Computed values

| Crystal | Space group | Functional | Remark | Result |
|---|---|---|---|---|
| ScPd2Cd | Fm-3m | SevenNet-l3i5 (machine-learned potential) | - | C11 115.8 GPa; C12 119.0 GPa; C44 36.88 GPa |
| NaPb$_{2}$GaO$_{4}$ | I$\bar{4}$2m, no. 121 | MACE-MPA-0 (machine-learned potential) | doubtful: the cell is unstable against strain in DFT | C11 68.44 GPa; C12 46.01 GPa; C13 48.72 GPa; C33 58.92 GPa; C44 -17.97 GPa |
| NiAu6 | R-3m | PET-OMat-S (machine-learned potential) | - | C11 190.4 GPa; C12 129.5 GPa; C13 107.9 GPa; C33 206.5 GPa; C44 8.71 GPa |
| Y$_{2}$Pd$_{4}$In$_{3}$ | P$\bar{3}$m1, no. 164 | SevenNet-l3i5 (machine-learned potential) | - | C11 137.8 GPa; C12 94.23 GPa; C13 72.09 GPa; C33 119.6 GPa; C44 -204.6 GPa |